Computed values

- Mo6CoAg (Pm-3), In substituting for Ag, 1 in 4: HSE12s (remark: doubtful) net spin magnetisation per cell 11.68 μB
- palladium chloride, neutral Pd vacancy in a sheet, 36 atoms/cell: TASK net spin magnetisation per cell 2 μB, highest spin moment of any atom 0.493 μB
- YAG (YAG) (Ia-3d), Hf atom occupying an Y lattice site, 1 in every 12 substituted: r²SCAN net spin magnetisation per cell 1 μB, highest spin moment of any atom 0.349 μB
- monoclinic MgZn5O6 (Pm), Ag atom occupying a Zn lattice site (site 3 of 5), 1 in every 10 substituted: r²SCAN net spin magnetisation per cell 1 μB, highest spin moment of any atom 0.295 μB
- gamma-nickel orthosilicate, Se atom occupying an O lattice site, 1 in every 16 substituted: GGA-PBEsol (remark: doubtful: the moment doesn't fit the electron count, so bands are partly filled on this k-mesh) net spin magnetisation per cell 15.55 μB, highest spin moment of any atom 1.573 μB
- wurtzstannite copper zinc silicon selenide, Bi atom occupying a Si lattice site, 1 in every 4 substituted: r2SCAN+rVV10 net spin magnetisation per cell 0.926 μB, highest spin moment of any atom 0.104 μB
- Be3ZnTe4 (P-43m), Ga substituting for Be, 1 in 12: r2SCAN+D3(BJ) net spin magnetisation per cell 1 μB, highest spin moment of any atom 0.238 μB
- hexagonal Mo3VSe8 (P-6m2), neutral Se vacancy (site 4 of 4), 36 atoms/cell: r2SCAN+rVV10 net spin magnetisation per cell 2.967 μB, highest spin moment of any atom 1.084 μB
- rhombohedral YCuF6 (R-3), neutral F vacancy, 32 atoms/cell: MGGAC net spin magnetisation per cell 7 μB, highest spin moment of any atom 1.263 μB
- rhombohedral ScBi2InO6 (R3), Cd atom occupying a Sc lattice site, 25% Cd doping: DFT-LDA net spin magnetisation per cell 1 μB, highest spin moment of any atom 0.183 μB
- cubic calcium metasilicate perovskite, Ce atom occupying a Ca lattice site, 1 in every 8 substituted: DFT-LDA (remark: doubtful: the moment doesn't fit the electron count, so bands are partly filled on this k-mesh) net spin magnetisation per cell 1.475 μB, highest spin moment of any atom 1.151 μB
- orthorhombic cesium bromodiiodide (Pnma), neutral Br vacancy, 32 atoms/cell: r²SCAN net spin magnetisation per cell 1 μB, highest spin moment of any atom 0.458 μB
- hexagonal Al3PAs2 (P63mc), Ge atom occupying an As lattice site (site 1 of 2), 1 in every 16 substituted: HSE (remark: doubtful) net spin magnetisation per cell 0.000 μB, highest spin moment of any atom 0.000 μB
- zinc-blende cadmium sulphide (F-43m), Zr atom occupying a Cd lattice site, 1 in every 16 substituted: r2SCAN+D3(BJ) (remark: doubtful: the moment doesn't fit the electron count, so bands are partly filled on this k-mesh) net spin magnetisation per cell 1.279 μB, highest spin moment of any atom 0.721 μB
- orthorhombic Cs4Au3Ag (Pmm2), neutral Cs vacancy (next to 7 Au), 32 atoms/cell: AM05 (remark: doubtful) net spin magnetisation per cell 0.250 μB, highest spin moment of any atom 0.042 μB
- cubic NaCaIrH6 (F-43m), neutral Ir on the Na site, 72 atoms/cell: N12 net spin magnetisation per cell 2 μB, highest spin moment of any atom 1.184 μB